DFT results

formula  space group  theory  result
MnGeSe₄  C2/m, no. 12  r²SCAN  magnetic moment per atom 0.47 μB per atom
W₃MoSe₇Te  P3m1, no. 156  r2SCAN+D3(BJ)  a-axis lattice constant 3.325 angstrom; lattice parameter c 26.42 angstrom; crystal density 8.719 g/cm³; mean distance to the closest neighbouring atom 2.545 angstrom